Simulation summary

tetragonal zinc gallium selenide (ZnGa₂Se₄) [No. 111] was studied in r2SCAN+rVV10, where its theoretical max. energy gap near EF equals 1.723 eV and its theoretical ε(lowest unoccupied) − ε(highest occupied) equals 1.723 eV. Experimentally, ZnGa2Se4 (phase not stated) has a band gap of 2.2 eV (298 K, approximate; structure uncertain).
Nb substituting for W (next to 6 Te) in WMoSeTe3 [P-6m2] (1 in 6) was studied in HSE06, where its theoretical max. energy gap near EF equals 0.391 eV and its theoretical ε(lowest unoccupied) − ε(highest occupied) equals 0.000 eV.
In(Sn) in trigonal Ba₃HfSn₂O₉ [No. 164] (1/6 substitution) was studied in vdW-DF-cx, where its theoretical max. energy gap near EF equals 2.569 eV and its theoretical ε(lowest unoccupied) − ε(highest occupied) equals 0.000 eV.
Neutral V(S) (site 2 of 2) in tetragonal Cd₃Zn₃S₄Se₂ [No. 115] (24-site supercell) was studied in HSE06, where its theoretical max. energy gap near EF equals 1.962 eV and its theoretical ε(lowest unoccupied) − ε(highest occupied) equals 1.962 eV.